Computed values

Compound  Symmetry  Method  Result
monoclinic K₃Pu₂ZrTe₆  #12  r2SCAN+rVV10  energy above hull (E_hull) 3 meV atom⁻¹; cohesive energy of the solid 3.96 eV atom⁻¹; D_calc 5.79 g/cm3; formation energy E_f calculated with spin–orbit coupling (SOC) -1.336 eV atom⁻¹
tetragonal Au₅Zn₄Bi  #123  hybrid DFT (HSE06)  theoretical band-gap energy (incl. SOC) 0.00 eV
triclinic C₂₄H₁₆Cd₂N₁₄O₆  #2  r2SCAN+rVV10  electron occupation of the 2p subshell per nitrogen atom 3.2; band center ε_2p − E_VBM of occupied N states -4.66 eV; electron occupation of the 1s subshell per hydrogen atom 0.7; band center ε_1s − E_VBM of occupied H states -6.13 eV
tetragonal Ca₂IrO₄  #142  DFT (r2SCAN)  N(EF) 0.31 per eV per atom
tetragonal NdMnAsO  #129  r2SCAN shifted to the HSE06 gap  refractive index perpendicular to the c axis at 589 nm 3.45; c-axis refractive index at 589 nm 3.13
hexagonal YMgRh  #189  DFT (r2SCAN)  real relative permittivity (n² − k²) at 633 nm -3.5; dielectric loss factor ε″ at 633 nm wavelength 18
Cs2AgAuH6  I4/mmm  r2SCAN shifted to the HSE06 gap  refractive index perpendicular to the c axis at 589 nm 2.19; c-axis refractive index at 589 nm 1.94
VCuZn  Cmme  DFT (r2SCAN)  shortest Cu–Cu bond length 2.53 Å; shortest V–V bond length 2.53 Å; shortest Zn–Zn bond length 2.53 Å
La2InTe  Pmmm  r2SCAN+rVV10  shortest La–In distance 3.26 Å; shortest La–Te distance 3.26 Å
LaMg5  P6/mmm  DFT (r2SCAN)  average Bader volume of La 31.6 Å3; average Bader volume of Mg 17.4 Å3
hexagonal LaPdPtIn  #187  DFT (r2SCAN)  G-modulus 33.8 GPa; modulus of elasticity 91.0 GPa; Poisson's ratio 0.34; D_calc 10.4 g/cm3; bulk modulus 95.6 GPa; AU 0.10
orthorhombic Ba₅Ga₄Te₄S₇  #44  r2SCAN+rVV10  band center ε_5s − E_VBM of occupied Te states -10.46 eV; electron occupation of the 5p subshell per tellurium atom 4.6; band center ε_5p − E_VBM of occupied Te states -1.79 eV; electron occupation of the 3p subshell per sulfur atom 5.1; band center ε_3p − E_VBM of occupied S states -2.18 eV
cubic NaBa₂PuO₆  #225  r2SCAN+U  theoretical energy gap 2.36 eV
tetragonal La₄Zn  #139  DFT (r2SCAN)  real relative permittivity (n² − k²) at 633 nm -6.6; dielectric loss factor ε″ at 633 nm wavelength 23
cubic RbK₂P  #225  r2SCAN+rVV10  m*_DOS (electrons) 0.20 m_e; conduction-band effective DOS at room temperature 2.3e+18 cm^-3; energy difference between the first and second conduction bands 1.20 eV; effective mass of a hole (m*h) 1.6 m_e; density-of-states mass md* for holes 9.4 m_e; effective density of states at the valence band edge at room temperature 7.2e+20 cm^-3
orthorhombic Rb₂SnAs₂  #72  r2SCAN+rVV10 shifted to the HSE06 gap  theoretical offset of the absorption onset above the band gap 0.38 eV; direct absorption edge (α = 10 μm⁻¹) 2.29 eV; direct optical absorption coefficient α at λ = 589 nm 4.0 per μm; ideal PCE at 0.5 μm absorber thickness (direct transitions only) 18.2 %
orthorhombic CaLaPtAg  #38  DFT (r2SCAN)  calcium electric field gradient (Vzz) 1.01 ×10²¹ V/m²; (Vxx − Vyy)/Vzz at the Ca site 0.38; absolute value of eQV_zz/h at the calcium nucleus 0.992 MHz; frequency of the uppermost Ca NQR line 0.209 MHz; lanthanum electric field gradient (Vzz) 4.41 ×10²¹ V/m²; (Vxx − Vyy)/Vzz at the La site 0.42
cubic V₆WGe  #200  DFT (r2SCAN)  ε2^inter(3 eV) 21; ε2^inter(5 eV) 12
orthorhombic Fe₂Pd₅Al  #55  DFT (r2SCAN)  atomic volume 14.2 Å³/atom
tetragonal Mg₂NiSn₂  #141  DFT (r2SCAN)  lightness (L*) 81; CIELAB a* 5; b* value 4; metric chroma C*ab 6
tetragonal EuGdV₂O₈  #119  DFT (r2SCAN)  electron eff. mass (ab plane) 39 m_e
orthorhombic CaYGa₂  #38  DFT (r2SCAN)  lightness (L*) 75; CIELAB a* 0.00; b* value 2; metric chroma C*ab 2
tetragonal SrAgBi₂  #129  r2SCAN+rVV10  strontium electric field gradient (Vzz) 0.55 ×10²¹ V/m²; (Vxx − Vyy)/Vzz at the Sr site 0.00; absolute value of eQV_zz/h at the strontium nucleus 4.02 MHz; frequency of the uppermost Sr NQR line 0.671 MHz; silver electric field gradient (Vzz) 0.95 ×10²¹ V/m²; (Vxx − Vyy)/Vzz at the Ag site 0.00
K4CuSi2O7  P-1  DFT (r2SCAN)  m*_DOS (electrons) 22 m_e; conduction-band effective DOS at room temperature 2.5e+21 cm^-3; separation between the lowest conduction band and the next one of the same spin 1.47 eV; density-of-states mass md* for holes 18 m_e; effective density of states at the valence band edge at room temperature 1.9e+21 cm^-3; E(VB) − E(VB−1) in the spin channel of the valence-band maximum 0.81 eV
tetragonal Sc₅Pd₂Pt  #140  DFT (r2SCAN)  net magnetization 0.06 Bohr magnetons per atom
orthorhombic MnFePt₁₄  #38  DFT (r2SCAN)  atomic volume 15.1 Å³/atom
rhombohedral La₃ScO₆  #148  DFT (r2SCAN)  band gap pressure coefficient 24.1 meV/GPa; theoretical dE_g/d ln V -3.09 eV; theoretical dE_g^dir/d ln V -3.09 eV; bulk modulus 129 GPa
trigonal CsRbNpF₆  #163  DFT (r2SCAN)  energy above hull (E_hull) 48 meV atom⁻¹; cohesive energy of the solid 4.81 eV atom⁻¹; D_calc 4.22 g/cm3; formation energy E_f calculated with spin–orbit coupling (SOC) -3.577 eV atom⁻¹
orthorhombic SrIrAl₄  #63  DFT (r2SCAN)  N(EF) 0.39 per eV per atom
tetragonal Mg₂PdAu₄  #139  DFT (r2SCAN)  shortest Au–Au bond length 2.78 Å; shortest Mg–Pd distance 2.78 Å
orthorhombic NaNiPaSe₃  #63  DFT (r2SCAN)  electron effective mass m* 16.00 m_e
orthorhombic BaIrGa₂  #63  DFT (r2SCAN)  shortest Ir–Ga distance 2.56 Å; shortest Ba–Ir distance 3.20 Å